Simulation summary

With r²SCAN+U, we obtain for Fe2O12W3 [#60] an E_form of -2.0 eV atom⁻¹.
Calculations on ordered SrGe0.25Si0.75O4H2 [#5] with r²SCAN yield a volume per atom of 11 Å3/atom.